Compound, Space group, Theory, Formation energy [eV/atom]
CaWF6, R-3, r²SCAN+U, -3.3